DFT results

When an O atom (bonded to 2 In and 2 Zn at 1.90 to 2.33 Å) in InGaZnO4 (amorphous, low density, 5.53 g/cm³) (no defects, quench #6) is calculated with LAK on r2SCAN geometries (remark: such values missed their lab check; a learned potential made the glass), the C_Q (e²qQ/h) of ¹⁷O is 2.07 MHz.

When the reaction MeSH → SMe* + H* (by S-H scission, on the surface's metal atoms; MeSH = methanethiol) on bare TiN(100) slab (1.16 nm² periodic slab model) is calculated with optB88-vdW//r2SCAN+rVV10 (remark: r2SCAN+rVV10 missed its lab check on barriers; a structure isn't fully relaxed), the ΔE‡ (from the adsorbed state) is 0.61 eV and the transition-state level, with the zero of energy at the separated reactants is -0.17 eV.

We ran RPBE//rev-vdW-DF2 on CH3CH2CH3_ads → CH3CHCH3_ads + H_ads on silicon-terminated tetragonal WSi2(112) and found that its transition-state energy referenced to the vapour-phase reactant is 1.79 eV.

When an N vacancy near the interface of SiO2 on Si3N4 (3.1 Å into the amorphous Si3N4 from interface 1, at a site bonded to 3 Si) is calculated with DFT-HSE06 (remark: one site in one model; this method missed its lab check), the effective Hubbard correlation energy U of the defect at charge +2 is -0.34 eV, the effective Hubbard correlation energy U of the defect at charge +1 is 1.68 eV and the effective Hubbard correlation energy U of the defect at charge 0 is 0.73 eV.

We ran transition-state theory on ωB97M-V//PBE0-D3(BJ) with Lindemann falloff on the gas-phase reaction Al(EtCp)Cl2 → Al(CH3)Cl2 + cyclo[C(CH2)CHCHCHCH] (remark: this method missed its lab check on main-group rates; a bond opens before this saddle, over an unknown barrier) and found that its log k upper limit (base 10, k in s⁻¹) at 300 °C and 100 Pa N2 is -7.2.

We ran transition-state theory on rev-vdW-DF2//r2SCAN+rVV10 on the reaction O-H* + Hf(NMe2)4 → O-Hf(NMe2)3* + HNMe2 (Hf(NMe2)4 = tetrakis(dimethylamido)hafnium) at a full inhibitor layer of hexanethiol (bound by HexSH + OH* → C6H13S* + H2O; 4.2 per nm²), less one molecule per cell, on amorphous HfO2 with 6.7 OH per nm² (1.19 nm² cell, gas at 10 Pa) (remark: not checked against measurements; an unconfirmed saddle; one patch of a glass that a learned potential made; with estimated vibrations) and found that its log10[k(250 °C)/s⁻¹] for the adsorbed precursor state reacting is -2.5.

When 2H-MoSe2 (P63/mmc) with Ta on 3.12% of the Mo sites (5.0×10²⁰ cm⁻³) (bulk layered crystal, periodic array of neutral dopants, at the undoped r2SCAN+rVV10 lattice, no spin-orbit coupling) is calculated with r2SCAN on r2SCAN+rVV10 geometries (remark: the same calculation in HSE06 missed its lab check; the sampled k-points may miss some valleys), the optical (conductivity) effective mass of holes is 1.03 m0 and the ħω_p is 0.820 eV.

When Mn substituting for Rh at the Σ3 (111)[1-10] symmetric tilt grain boundary in CsCl-type RhAl (one solute atom per 0.61 nm²) is calculated with DFT-r2SCAN (remark: not checked against measurements), the lowest segregation energy, referenced to a substitutional site in bulk RhAl (negative values favour segregation) is -0.40 eV.